DFT results

With BEEF-vdW, we obtain for the (1 0 0) HfCoSi surface in #129 (slab thickness = 5.5 Å) a calculated band gap of 0.00 eV.
With DSH, we obtain for Ba2SrCaSeS3 in #6 a calculated band gap of 3.77 eV.
With DFT-HSE06, we obtain for the (010) surface of Ti5TaN6 in C2/m (9.0 Å film) a calculated band gap of 0.00 eV.
Calculations on a (100) slab of Ta4Mo (t_film ≈ 11 Å, surface ∥ parent {210}_cubic, outermost Ta → Ni) with DFT-HSE06 yield a calculated band gap of 0.00 eV.
With DFT-HSE06, we obtain for the (0 0 1) BaCaPt surface in #129 (slab thickness = 16.1 Å) a calculated band gap of 0.00 eV.
Calculations on Be2HgZnS4 in Cm with DFT-PBEsol yield a calculated band gap of 1.72 eV.
With HISS, we obtain for the (0 1 0) Ir5RhAl6 surface in #65 (slab thickness = 19.0 Å) a calculated band gap of 0.00 eV.
With DFT-r2SCAN, we obtain for RuCo4In2Ga in I4mm a calculated band gap of 0.00 eV.
Calculations on a (001) film of ZrAgAl (about 11 Å thick (on the ordered crystal's own axes)) with HISS+SOC yield a calculated band gap of 0.00 eV.
With DFT-HSE06, we obtain for the (1 1 0) V2CoPd surface in #123 (slab thickness = 5.5 Å) a calculated band gap of 0.00 eV.
With PBEsol+SOC, we obtain for TaNbO5 in #8 a calculated band gap of 2.89 eV.
Calculations on the (11-20) TiCuAl surface in #187 (slab thickness = 6.3 Å) with DFT-HSE06 yield a calculated band gap of 0.00 eV.
Calculations on the (1 1 0) Au5Ag2 surface in #15 (slab thickness = 9.3 Å) with HISS yield a calculated band gap of 0.00 eV.
Calculations on the (1 0 0) CoAlGe surface in #129 (slab thickness = 7.8 Å) with PBEsol+DMFT yield a calculated band gap of 0.00 eV.
Calculations on the (0 0 1) rocksalt YSb surface in #225 (slab thickness = 12.2 Å) with HSE12 yield a calculated band gap of 0.00 eV.
With DFT-HSE06, we obtain for the (10-10) beta-NaN3 surface (slab thickness = 7.4 Å) a calculated band gap of 2.44 eV.
With DFT-HSE06, we obtain for Ca2Ir2Ni in #71 a calculated band gap of 0.00 eV.
With DFT-PBEsol, we obtain for the (0 1 0) AuSnSbTe3 surface in #11 (slab thickness = 8.6 Å) a calculated band gap of 0.56 eV.
Calculations on the (11-20) Cr2RhN surface in #160 (slab thickness = 5.4 Å) with DFT-HSE06 (remark: doubtful) yield a calculated band gap of 0.00 eV.
With mTASK, we obtain for the (1 1 0) β-PbO2 surface (slab thickness = 3.5 Å) a calculated band gap of 0.00 eV. In experiments on bulk PbO2 (β, P42/mnm), the optical gap is 1.7 eV.
Calculations on the (010) surface of Zr2Ta2MoC5 in Imm2 (9.0 Å film) with DFT-HSE06 yield a calculated band gap of 0.00 eV.
Calculations on Ra2TeF2 in I4/mmm with DFT-HSE06 yield a calculated band gap of 3.30 eV.
With PBEsol+DMFT, we obtain for the (10-11) Ni2AuSn2Sb2 surface in #166 (slab thickness = 7.3 Å) a calculated band gap of 0.00 eV.
Calculations on MgCuAgTiS4 in #82 with DFT-HSE06 yield a calculated band gap of 2.19 eV.